Calculated properties

Pb2Sn2SeTe3 (#160), (0001)-plane biaxial strain: +1%, cell clamped out of plane by MACE-MPA-0 (machine-learned potential) -> lowest optical phonon frequency at Γ (imaginary shown as negative) 21.49 cm-1